Computed values

## InGaZnO4 (R3m) with Ti on 11.1% of the Ga sites (1.4×10²¹ cm⁻³), crystal with Ga and Zn in separate layers, periodic array of neutral dopants, at the undoped r2SCAN lattice, no spin-orbit coupling
HSE06 on r²SCAN geometries results
remark: not checked against measurements
mean E − E_VBM of the Ti d level in the CB: 5.00 eV
lower edge of the Ti d level in the conduction band relative to the VBM: 4.75 eV
highest energy of the Ti d manifold in the CB relative to the VB edge: 5.52 eV
fractional occupancy f of the Ti d resonance in the conduction band: 0.0 %
Ti contribution to the Ti d-derived level in the conduction band: 74 %

## In2O3 (space group Ia-3) with 6.25% of the In atoms replaced by Ti (1.9×10²¹ cm⁻³), ordered array of neutral impurities, 6 nearest-neighbor O, pure host's r2SCAN lattice, local symmetry 2, spin-orbit coupling neglected
LAK on r²SCAN geometries results
remark: not checked against measurements; another form is close in energy, and other methods may prefer it
mean E − E_VBM of the Ti d level in the CB: 4.08 eV
lower edge of the Ti d level in the conduction band relative to the VBM: 3.80 eV
highest energy of the Ti d manifold in the CB relative to the VB edge: 4.69 eV
fractional occupancy f of the Ti d resonance in the conduction band: 0.0 %
Ti contribution to the Ti d-derived level in the conduction band: 74 %